Simulation summary

| crystal | space group | system | functional | remark | result |
|---|---|---|---|---|---|
| added Rh atom in a-MgAl2O4 | - | charge 0, mean over cells' lowest sites | DFT-r2SCAN | this method missed its lab check; a learned potential made the glass | NN distance around Rh 2.08 Å |
| tantalum metal | No. 229 | Rh_Ta at a ⟨100⟩-type edge dislocation, Burgers vector ⟨100⟩, line along ⟨011⟩, glide plane (011), one defect per 9.3 Å of line | DFT-PBEsol | - | Rh nearest-neighbour distance in bulk 2.81 Å; Lowdin charge of Rh, bulk 0.25 e |